DFT results

When the reaction CH2C(O)CHNCH* + O* → CH2C(O)CHNC* + OH* on Cu(111) is calculated with RPBE//rev-vdW-DF2 (remark: not checked against measurements), the surface reaction energy ΔE, each adsorbate in its own cell is -0.32 eV.
We ran optB88-vdW//rev-vdW-DF2 on BNB* dissociation to BN* + B* at the (110) surface of molybdenum (remark: not checked against measurements) and found that its surface reaction energy ΔE, each adsorbate in its own cell is 0.09 eV.
When the elementary step SiHN(C(CH3)(NCH3))(CH3)* → SiN(C(CH3)(NCH3))(CH3)* + H* on the (10-11) surface of ruthenium is calculated with RPBE//rev-vdW-DF2 (remark: not checked against measurements), the surface reaction energy ΔE, each adsorbate in its own cell is -0.48 eV.
We ran HSE06-D3(BJ)//r²SCAN+rVV10 on the reaction Ru(dmpd)2 → C14H21Ru* + H* (by C-H scission; Ru(dmpd)2 = bis(2,4-dimethylpentadienyl)ruthenium) on amorphous MoO3 with 4.1 OH per nm² (a model of molybdenum's native oxide) (1.46 nm² cell) (remark: not checked against measurements; one patch of a glass that a learned potential made) and found that its E(adsorbed products) − E(separated reactants) is -0.61 eV.
We ran rev-vdW-DF2 on bond cleavage in TaBr3* yielding TaBr2* + Br* on ε-TaN(10-11) terminated by N atoms (remark: this method puts whole depositions too far uphill) and found that its surface reaction energy ΔE, each adsorbate in its own cell is -0.34 eV.
We ran PBE0-D3(BJ) on r²SCAN+rVV10 geometries on the reaction Si-O + H2O → Si-OH + H-O of one molecule with one Si-O bond in CaMgSi2O6 glass (one reaction site chosen for a low transition state: 1.61 Å bond, attacked Si 4-fold coordinated by O, leaving O linked to 1 Si and 3 Ca, making angles of 94°, 105° and 136° with the bond) (remark: the same calculation in r2SCAN+rVV10 missed its lab check on reaction energies; a learned potential made the glass; other bonds change too; the search is unsure in glasses with a metal; the attacked bond doesn't fully break) and found that its net reaction energy E_rxn (reference: molecule in vacuum and empty glass matrix, negative values favorable) is -0.11 eV.
When the reaction Al(CH3CH(CH2)CH3)2(Me-amd)* → Al(CH3CH(CH2)CH3)2* + Me-amd* on Al-terminated RuAl(100) (Me-amd: N,N'-dimethylacetamidinate) is calculated with optB88-vdW//rev-vdW-DF2 (remark: this method puts whole depositions too far uphill), the surface reaction energy ΔE, each adsorbate in its own cell is -0.09 eV.
When the reaction CH3CH* → CH3C* + H* on Si-terminated hexagonal MoSi2(10-11) is calculated with optB88-vdW//rev-vdW-DF2 (remark: not checked against measurements), the surface reaction energy ΔE, each adsorbate in its own cell is 0.25 eV.
When CCH2CH2CCCH2CHC* dissociation into CH2CCCH2CHC* and CH2C* on Ir(211) is calculated with r²SCAN+rVV10//rev-vdW-DF2 (remark: not checked against measurements), the surface reaction energy ΔE, each adsorbate in its own cell is -0.01 eV.
We ran r²SCAN+rVV10//rev-vdW-DF2 on BH2Cl* dissociation to BHCl* + H* at the (111) surface of nickel (remark: not checked against measurements) and found that its surface reaction energy ΔE, each adsorbate in its own cell is -0.02 eV.
When the reaction P=O + NH3 → P(NH2)-OH of one molecule with one P=O bond in PSG with a 1:8 P:Si atomic ratio (modeled as Si32P4O74) (mean value for 3 representative bonds) is calculated with PBE0-D3(BJ) on r²SCAN+rVV10 geometries (remark: the same calculation in r2SCAN+rVV10 missed its lab check on reaction energies; the glass is a bond-switching model), the net reaction energy E_rxn (reference: molecule in vacuum and empty glass matrix, negative values favorable) is 0.61 eV.
When the reaction O-H* + HfCp(NMe2)3 → O-Hf(C5H5)(NMe2)2* + HNMe2 (HfCp(NMe2)3 = (cyclopentadienyl)tris(dimethylamido)hafnium) at a full inhibitor layer of butyl(dimethylamino)dimethylsilane (bound by SiMe2(nBu)(NMe2) + H* → SiC6H15* + C2H7N; 2.1 per nm²) on non-crystalline SiO2 with 4.1 surface OH groups per square nanometer (supercell area of 1.45 nm²) is calculated with HSE06-D3(BJ)//r²SCAN+rVV10 (remark: not checked against measurements; a spectator ligand has slipped on or left its metal; one patch of a glass that a learned potential made; the slab has a lower form), the E(adsorbed products) − E(separated reactants) is 0.02 eV.
We ran rev-vdW-DF2//r²SCAN+rVV10 on the reaction O-Hf(NEtMe)3* + OH → O-Hf(NEtMe)2(OH)* + NEtMe (ligand's substitution by a radical; following O-H* + Hf(NEtMe)4 → O-Hf(NEtMe)3* + HNEtMe; the grafted Hf is bonded to two O of the surface) on hydroxylated monoclinic HfO2(-111) with 2.3 terminal and 2.3 bridging OH/nm² (surface supercell of 1.31 nm²) (remark: not checked against measurements) and found that its reaction energy after desorption of the gaseous product, relative to the separated reactants is -2.04 eV and its reaction energy ΔE, separated reactants → separated products, at the most favorable site found is -2.11 eV.
We ran optB88-vdW//r²SCAN+rVV10 on the reaction Ru(EtCp)2 → C14H17Ru* + H* (by C-H scission; Ru(EtCp)2 = bis(ethylcyclopentadienyl)ruthenium) at a full inhibitor layer of butanethiol (bound by BuSH → C4H9S* + ½ H2; 6.1 per nm²), less one molecule per cell, on pristine Co(0001) (supercell area of 1.47 nm²) (remark: not checked against measurements) and found that its E(adsorbed products) − E(separated reactants) is 0.57 eV.
When the reaction Ti(N(CH3)2)3* → Ti(N(CH3)2)2* + N(CH3)2* on Si-terminated C49-TiSi2(021) (axes a < c < b) is calculated with r²SCAN+rVV10//rev-vdW-DF2 (remark: this method puts whole depositions too far uphill), the surface reaction energy ΔE, each adsorbate in its own cell is -0.63 eV.
When the reaction Ru(C6H6)(chd) → Ru(C6H6)* + chd (Ru(C6H6)(chd) = (benzene)(1,3-cyclohexadiene)ruthenium) at a full inhibitor layer of acetic acid (bound by AcOH + NH2* → C2H3O2* + NH3; 4.3 per nm²) on amorphous Si3N4 with surface densities of 4.3 NH2 and 4.3 NH per nm² (supercell area of 1.16 nm²) is calculated with optB88-vdW//r²SCAN+rVV10 (remark: not checked against measurements; its edge-sharing tetrahedra may be unusually reactive; one patch of a glass that a learned potential made; the slab has a lower form), the overall energy change of reaction from isolated reactants to isolated products is 2.19 eV.